Calculated properties

formula, case, method, remark, number of contacts per unit area between film Hf and electrode Ru atoms [per nm²], min. contact length (film Hf to electrode Ru) [Å], mean interfacial bond length between film Hf and electrode Ru [Å], number of contacts per unit area between film Zr and electrode Ru atoms [per nm²], min. contact length (film Zr to electrode Ru) [Å], mean interfacial bond length between film Zr and electrode Ru [Å]
short-circuited Ru(0001)/Pca2_1-Hf0.5Zr0.5O2(111)/Ru(0001) heterostructure, "6 cation planes thick, ordered alloy, hcp Ru strained to fit the film, abrupt single-domain model, polarization counted from cubic fluorite, with 1/2 N added for each outermost cation at its top interface, polarized away from the top interface, at the interface that the polarization points away from", r²SCAN+rVV10, not checked against measurements, 13.3, 3.07, 3.49, 13.3, 3.30, 3.56